{"formula": "VTe", "sg": "Cmcm", "case": "+2% biaxial strain in the (001) plane, other dimensions held", "xc": "PBEsol+U", "maximum site-projected spin moment [μ_B]": 2.488}
{"formula": "OsS2Br12", "sg": "C2/m", "case": "at 1.5 GPa", "xc": "r²SCAN+rVV10", "maximum site-projected spin moment [μ_B]": 1.273}